Calculated properties

Ba2CoPtO6 (barium cobalt platinum oxide) in I4/mmm, Pd substituting for Pt, sublattice concentration 1/4 by r²SCAN (remark: not the ground state; doubtful: the run may have ended in a false, metastable or unconverged electronic or spin state) => DOS within ~0.4 eV of E_F 0.427 states/eV per atom, spin polarization P close to the Fermi level -80.88 %, M_tot per cell 20 Bohr magnetons, largest atomic spin magnetic moment 2.940 Bohr magnetons
Hf3MnIr2 intermetallic in P4/mmm, neutral Ir-on-Mn antisite defect, 24-atom simulation cell by r²SCAN => DOS within ~0.4 eV of E_F 0.549 states/eV per atom